Calculated properties

formula; symmetry; system; functional; result
K₆O₂Rb; #72; -; r2SCAN+rVV10; "O NQCC (absolute value) 2.12 MHz; maximum oxygen nuclear quadrupole resonance (NQR) frequency 0.631 MHz"
CNSbZr₃; #164; 121Sb nuclear gamma resonance (NGR) spectrum; r2SCAN meta-GGA; "chemical isomer shift of antimony with respect to InSb 0.33 mm/s; quadrupole coupling eQV_zz at the Sb site 8.52 mm/s; antimony electric field gradient (Vzz) -19.4 ×10²¹ V/m²; (Vxx − Vyy)/Vzz at the Sb site 0.00"
BF₅Pd; #15; -; r2SCAN+rVV10; D_calc 4.06 g/cm3
BaSr3Pd; Cmmm; -; r2SCAN+rVV10; "average Ba Bader charge 0.56 e; average Sr Bader charge 0.63 e; average Pd Bader charge -2.46 e"
C₁₀H₆CdN₁₂; #141; -; HSE06 hybrid DFT; calculated Eg 4.43 eV
CuInTe2; I-42d; -; r2SCAN+rVV10; "In NQCC (absolute value) 13.7 MHz; maximum indium nuclear quadrupole resonance (NQR) frequency 2.28 MHz; tellurium electric field gradient (Vzz) -24.6 ×10²¹ V/m²; (Vxx − Vyy)/Vzz at the Te site 0.55"
AgMg₄Pd₂; #166; -; r2SCAN meta-GGA; "spectral width of the hyperbolic regime 0.00 eV; absorptive part ε2 of the interband dielectric function averaged from 800 to 2500 nm 43"
CaO₁₂Pu₃Rb₄; #229; -; r2SCAN+U; "average Rb Bader charge 0.85 e; average Ca Bader charge 1.64 e; average Pu Bader charge 2.68 e; average O Bader charge -1.09 e"
Ba₅Hf₄S₁₃; #139; -; r2SCAN+rVV10; "shear modulus 40.6 GPa; E-modulus 103 GPa; Poisson's ratio 0.27; D_calc 5.39 g/cm3; modulus of hydrostatic compression 74.5 GPa; universal anisotropy index A^U 0.47"
Pd4ZnAl3; R-3m; -; r2SCAN meta-GGA; "number of 4d electrons per palladium atom in filled states 9.4; occupied Pd 4d band centre relative to EF -3.93 eV; number of 3d electrons per zinc atom in filled states 10; occupied Zn 3d band centre relative to EF -7.72 eV; number of 3p electrons per aluminum atom in filled states 2.3; occupied Al 3p band centre relative to EF -4.19 eV"
Cl₈HgLi₃Na₃; #166; -; r2SCAN meta-GGA; me* 0.60 m0
C₅H₁₂ClN₃O₂; #4; -; r2SCAN+rVV10; "number of 2p electrons per nitrogen atom in filled states 4.0; normalized first moment of the occupied N 2p projected density of states about the VBM -5.90 eV; number of 3p electrons per chlorine atom in filled states 5.7; normalized first moment of the occupied Cl 3p projected density of states about the VBM -0.90 eV"